o-Hf0.5Zr0.5O2(100)/a-SiO2 heterostructure, Si atom (bonded to 4 O at 1.56 to 1.69 Å; 2.9 Å from the defect's centre; 1.0 Å into the amorphous SiO2 from the interface) at an O vacancy with added Cl (charge +1; 0.1 Å into the amorphous SiO2 from the interface) in a stack by PBEsol ΔSCF on HSE06 geometries (remark: atoms' shifts narrowly missed their lab check; one small model of the interface; the alloy is an ordered stand-in; the frozen core made Si's shifts 12% too large in test molecules) → defect-induced shift in the Si 2p binding energy of the same atom 0.49 eV, initial-state term of ΔE_B(Si 2p) relative to the same atom in the defect-free model 0.45 eV, final-state (screening) contribution to the Si 2p binding energy shift relative to the same atom in the defect-free structure 0.04 eV
(110)Si/SiO2 structure, Si atom (bonded to 1 F at 1.57 Å and 3 O at 1.58 to 1.61 Å; bonded to the added F; 4.3 Å into the amorphous SiO2 from the interface) at a Si dangling bond (backed by three O) with added F (charge 0; 4.6 Å into the amorphous SiO2 from the interface) in a stack by r²SCAN ΔSCF on HSE06 geometries (remark: atoms' shifts narrowly missed their lab check; one small model of the interface; the frozen core made Si's shifts 12% too large in test molecules) → defect-induced shift in the Si 2p binding energy of the same atom 0.91 eV
4H-silicon carbide (P63mc, #186), Ir in an interstitial position, 4H polytype, charge +3, atom: Si with 4 C at 1.75 to 2.04 Å and 1 Ir at 2.20 Å, 2.2 Å from the defect by r²SCAN ΔSCF (remark: such values missed their lab check; the frozen core may make Si's shifts 10 to 20% too large) → Si 2p XPS chemical shift vs. the equivalent site in the defect-free crystal 2.07 eV, Si 2p BE shift referenced to the mean over Si sites in the pristine host 2.09 eV, Si 2p BE shift due to initial-state effects, relative to the same lattice site in the pristine bulk 2.28 eV, final-state contribution to the Si 2p core-level shift relative to the same site in the perfect crystal -0.21 eV
Si3N4 on Si(001), Si atom (bonded to 3 Si at 2.36 to 2.50 Å; 2.1 Å from the defect's centre; 8.2 Å into the Si from the other interface) at a Si vacancy (charge 0; 9.3 Å into the Si from the interface) in a stack by r²SCAN ΔSCF on HSE06 geometries (remark: atoms' shifts narrowly missed their lab check; one small model of the interface; the frozen core made Si's shifts 12% too large in test molecules) → Si 2p BE shift (zero at the mean line inside defect-free Si) -0.03 eV
pseudomorphic Si0.5Ge0.5 on Si(001), Si atom (bonded to 2 Si at 2.38 Å and 1 Ge at 2.56 Å; 2.0 Å from the defect's centre; 0.7 Å into the Si from the interface) at a Si vacancy (charge -1; spin moment 1 μB; 0.7 Å into the Si0.5Ge0.5 from the interface) in a stack by HSE06 ΔSCF (remark: atoms' shifts narrowly missed their lab check; one small model of the interface; the mean of any spin-split line; includes a move of the unpaired electrons, which photoemission may not show; the frozen core made Si's shifts 12% too large in test molecules) → defect-induced shift in the Si 2p binding energy of the same atom -0.03 eV
nitrided SiO2/4H-SiC(11-20), Si atom (bonded to 4 O at 1.60 to 1.64 Å; 6.1 Å from the defect's centre; 3.5 Å into the amorphous SiO2 from the other interface) at interstitial H (charge +1; 3.1 Å into the amorphous SiO2 from the interface) in a stack by HSE06 ΔSCF (remark: atoms' shifts narrowly missed their lab check; one small model of the interface; the frozen core made Si's shifts 12% too large in test molecules; includes this model's interface dipole) → Si 2p CLS vs. the mean BE inside defect-free 4H-SiC 3.38 eV